Computed values

Q: What does r²SCAN give for the 13 O atoms (those within 4 Å of the defect) at an O vacancy (charge 0; the missing O was bonded to 3 Ga; nearest metals Ga at 1.5 Å, Ga at 1.6 Å, Ga at 2.1 Å, Ga at 3.6 Å and Ga at 3.7 Å) in a-GaZnO (Ga:Zn = 5:1) (remark: not checked against measurements; a learned potential made the glass)?
A: The site-averaged initial-state O 1s CLBE shift relative to the same sites without the defect is -0.03 eV.

Task: estimate the r²SCAN result for the 11 O atoms (those within 4 Å of the defect) at interstitial H (charge -1; as H on metal; nearest metals Zn at 1.6 Å, Zn at 1.7 Å, In at 3.3 Å, Zn at 3.5 Å and In at 3.6 Å) in amorphous In-Zn oxide (In:Zn = 1:1) (remark: not checked against measurements; a learned potential made the glass; usually not the lowest form at this charge; without the cell's charged background, about 0.2 eV higher per unit of positive charge).
Answer: site-averaged initial-state O 1s CLBE shift relative to the same sites without the defect -0.12 eV

Task: estimate the r²SCAN result for the 11 non-hydroxyl O atoms (those within 4 Å of the defect) at interstitial H (charge -1; as a hydroxyl; nearest metals Ga at 2.5 Å, Ga at 2.6 Å, Ga at 2.6 Å, In at 2.8 Å and In at 2.8 Å) in a-InGaZnO (In:Ga:Zn = 3:2:1) (remark: not checked against measurements; a learned potential made the glass; it may ionize in a larger cell; metals trap two of the electrons, and in HSE06 such forms are almost never as stable as charge +1; includes a lasting rearrangement of the glass; without the cell's charged background, about 0.2 eV higher per unit of positive charge).
Answer: site-averaged initial-state O 1s CLBE shift relative to the same sites without the defect 0.10 eV

Q: What does r²SCAN give for the 13 O atoms (those within 4 Å of the defect) at an O vacancy (charge +2; the missing O was bonded to 2 In and 2 Zn; nearest metals Zn at 2.3 Å, Zn at 2.4 Å, In at 2.4 Å, In at 2.7 Å and Zn at 2.9 Å) in a-InZnO (In:Zn = 1:5) (remark: not checked against measurements; a learned potential made the glass; without the cell's charged background, about 0.2 eV higher per unit of positive charge)?
A: The site-averaged initial-state O 1s CLBE shift relative to the same sites without the defect is 0.30 eV.

Task: estimate the r²SCAN result for the 13 non-hydroxyl O atoms (those within 4 Å of the defect) at interstitial H (charge +1; as a hydroxyl; nearest metals Ga at 2.4 Å, Ga at 2.4 Å, Ga at 2.8 Å, Zn at 2.9 Å and Ga at 3.0 Å) in amorphous In-Ga-Zn oxide (In:Ga:Zn = 1:4:1) (remark: not checked against measurements; a learned potential made the glass; without the cell's charged background, about 0.2 eV higher per unit of positive charge).
Answer: site-averaged initial-state O 1s CLBE shift relative to the same sites without the defect 0.01 eV

Task: estimate the r²SCAN result for the 12 O atoms (those within 4 Å of the defect) at interstitial H (charge -1; as H on metal; nearest metals Ga at 1.6 Å, Ga at 1.8 Å, Ga at 3.3 Å, Ga at 3.3 Å and Ga at 3.4 Å) in amorphous Ga2O3 (remark: not checked against measurements; a learned potential made the glass; usually not the lowest form at this charge; without the cell's charged background, about 0.2 eV higher per unit of positive charge).
Answer: site-averaged initial-state O 1s CLBE shift relative to the same sites without the defect -0.07 eV

Q: What does r²SCAN give for the 11 O atoms (those within 4 Å of the defect) at interstitial H (charge -1; as H on metal; nearest metals Ga at 1.6 Å, Ga at 2.0 Å, Ga at 2.5 Å, Ga at 3.1 Å and Zn at 3.4 Å) in amorphous Ga-Zn oxide (Ga:Zn = 2:1) (remark: not checked against measurements; a learned potential made the glass; usually not the lowest form at this charge; without the cell's charged background, about 0.2 eV higher per unit of positive charge)?
A: The site-averaged initial-state O 1s CLBE shift relative to the same sites without the defect is -0.15 eV.

Task: estimate the r²SCAN result for the 12 O atoms (those within 4 Å of the defect) at an O vacancy (charge +2; the missing O was bonded to 4 Zn; nearest metals Zn at 2.3 Å, Zn at 2.4 Å, Zn at 2.6 Å, Zn at 3.3 Å and Zn at 3.4 Å) in a-GaZnO (Ga:Zn = 1:5) (remark: not checked against measurements; a learned potential made the glass; without the cell's charged background, about 0.2 eV higher per unit of positive charge).
Answer: site-averaged initial-state O 1s CLBE shift relative to the same sites without the defect 0.18 eV